Simulation summary

According to r2SCAN, an O atom (bonded to 2 Ga and 1 Zn; 3.47 Å from the defect) at interstitial H (charge -1; as H on metal; nearest metals Ga at 1.6 Å, Ga at 2.0 Å, Ga at 2.9 Å, In at 3.0 Å and Zn at 3.3 Å) in amorphous In-Ga-Zn-O (In:Ga:Zn = 1:3:6) (remark: such values missed their lab check; a learned potential made the glass; usually not the lowest form at this charge) has a quadrupole coupling C_Q of ¹⁷O of 5.74 MHz and a field-gradient asymmetry η of 0.60.
According to LAK on r2SCAN geometries, an O atom (bonded to 2 In and 1 Ga; 3.17 Å from the defect) at an O vacancy holding one H (charge -1; as H on metal; the missing O was bonded to 1 In and 2 Ga; nearest metals Ga at 1.7 Å, Ga at 1.9 Å, In at 1.9 Å, In at 3.2 Å and In at 3.3 Å) in a-InGaO (In:Ga = 2:1) (remark: such values missed their lab check; a learned potential made the glass; it may ionize in a larger cell; metals trap two of the electrons, and in HSE06 such forms are almost never as stable as charge +1; the sign means little, as η is near 1) has a quadrupole coupling C_Q of ¹⁷O of -4.24 MHz.
According to HSE06 on r2SCAN geometries, an O atom (bonded to 1 Ga and 3 Zn; 3.85 Å from the defect) at an O vacancy with one H 2.2 Å away (charge -1; as H on metal; the missing O was bonded to 1 Ga and 3 Zn; the metals nearest to the vacant site are Ga at 1.5 Å, Zn at 1.7 Å, Zn at 1.8 Å, Zn at 2.0 Å and Ga at 3.3 Å) in a-GaZnO (Ga:Zn = 1:1) (remark: such values missed their lab check; a learned potential made the glass; metals trap two of the electrons) has a quadrupole coupling C_Q of ¹⁷O of -3.20 MHz.
According to LAK on r2SCAN geometries, an O atom (bonded to 3 Ga; 2.97 Å from the defect) at interstitial H (charge -1; as a hydroxyl; nearest metals Ga at 2.2 Å, In at 2.6 Å, Ga at 2.8 Å, Ga at 2.8 Å and Ga at 3.1 Å) in amorphous In-Ga oxide (In:Ga = 1:5) (remark: such values missed their lab check; a learned potential made the glass; metals trap two of the electrons, and in HSE06 such forms are almost never as stable as charge +1; includes a lasting rearrangement of the glass) has a quadrupole coupling C_Q of ¹⁷O of 5.33 MHz.
At the LAK on r2SCAN geometries level, an O atom (bonded to 2 In and 1 Zn; to 3 In and 1 Zn without the defect; 3.31 Å from the defect) at an O vacancy (charge +2; the missing O was bonded to 2 In and 1 Zn; nearest metals In at 2.4 Å, Zn at 2.5 Å, In at 2.6 Å, In at 3.3 Å and In at 3.6 Å) in amorphous In-Ga-Zn-O (In:Ga:Zn = 10:1:1) (remark: such values missed their lab check; a learned potential made the glass; the structure isn't a minimum in HSE06; includes a lasting rearrangement of the glass) shows a quadrupole coupling C_Q of ¹⁷O of 5.36 MHz.
At the HSE06 on r2SCAN geometries level, an O atom (bonded to 2 In and 1 Ga; 3.44 Å from the defect) at interstitial H (charge -1; as H on metal; nearest metals Zn at 1.6 Å, Ga at 1.8 Å, In at 2.8 Å, In at 3.1 Å and In at 3.3 Å) in amorphous In-Ga-Zn-O (In:Ga:Zn = 2:1:2) (remark: such values missed their lab check; a learned potential made the glass; usually not the lowest form at this charge) shows a quadrupole coupling C_Q of ¹⁷O of 6.06 MHz.
At the LAK on r2SCAN geometries level, an O atom (bonded to 3 In and 1 Zn; 3.81 Å from the defect) at two interstitial H from a split H2 (charge 0; as one H on metal and a hydroxyl; the metals nearest to either H are Zn at 1.7 Å, Zn at 2.0 Å, In at 2.5 Å, In at 2.6 Å and In at 2.6 Å) in amorphous In-Ga-Zn-O (In:Ga:Zn = 5:1:3) (remark: such values missed their lab check; a learned potential made the glass) shows a quadrupole coupling C_Q of ¹⁷O of -2.23 MHz.
At the LAK on r2SCAN geometries level, an O atom (bonded to 2 In and 2 Zn; 3.40 Å from the defect) at interstitial H (charge -1; as a hydroxyl; nearest metals Zn at 2.5 Å, In at 2.8 Å, Zn at 2.9 Å, Zn at 3.1 Å and In at 3.1 Å) in a-InZnO (In:Zn = 1:2) (remark: such values missed their lab check; a learned potential made the glass; it may ionize in a larger cell; metals trap two of the electrons, and in HSE06 such forms are almost never as stable as charge +1) shows a quadrupole coupling C_Q of ¹⁷O of -3.83 MHz.
At the r2SCAN level, an O atom (bonded to 2 In, 1 Ga and 1 Zn; 3.89 Å from the defect) at an O vacancy holding one H (charge -1; as H on metal; the missing O was bonded to 3 Ga and 1 Zn; nearest metals Ga at 1.5 Å, Ga at 1.8 Å, Zn at 2.2 Å, Ga at 2.4 Å and Zn at 3.4 Å) in amorphous In-Ga-Zn oxide (In:Ga:Zn = 1:4:1) (remark: such values missed their lab check; a learned potential made the glass; it may ionize in a larger cell; metals trap two of the electrons, and in HSE06 such forms are almost never as stable as charge +1) shows a quadrupole coupling C_Q of ¹⁷O of 3.58 MHz and a field-gradient asymmetry η of 0.86.
At the r2SCAN level, an O atom (neighbours Ga at 1.86 Å (which has 5 O), Zn at 2.05 Å (4 O), In at 2.14 Å (5 O), In at 2.30 Å (6 O); 2.92 Å from the defect) at an O vacancy holding two H (charge 0; as two H on metals; the missing O was bonded to 2 In and 2 Ga; nearest metals Ga at 1.6 Å, Ga at 1.9 Å, In at 2.9 Å, In at 3.4 Å and In at 3.5 Å) in amorphous In-Ga-Zn-O (In:Ga:Zn = 3:2:1) (remark: such values missed their lab check; a learned potential made the glass; includes a lasting rearrangement of the glass; the sign means little, as η is near 1) shows a quadrupole coupling C_Q of ¹⁷O of -1.75 MHz and a field-gradient asymmetry η of 0.94.
At the HSE06 on r2SCAN geometries level, an O atom (bonded to 2 Ga and 2 Zn at 1.83 to 2.11 Å) in amorphous In-Ga-Zn-O (In:Ga:Zn = 1:3:2) (no defects, quench #6) (remark: such values missed their lab check; a learned potential made the glass) shows a quadrupole coupling C_Q of ¹⁷O of 4.21 MHz.
At the LAK on r2SCAN geometries level, an O atom (neighbours Zn at 1.85 Å (which has 3 O), Zn at 1.89 Å (4 O), Zn at 1.89 Å (4 O); 3.74 Å from the defect) at an O vacancy (charge 0; the missing O was bonded to 1 In and 3 Zn; nearest metals Zn at 1.8 Å, Zn at 1.9 Å, In at 2.2 Å, Zn at 2.8 Å and Zn at 3.4 Å) in amorphous In-Zn oxide (In:Zn = 1:3) (remark: such values missed their lab check; a learned potential made the glass) shows a quadrupole coupling C_Q of ¹⁷O of 3.06 MHz and a field-gradient asymmetry η of 0.76.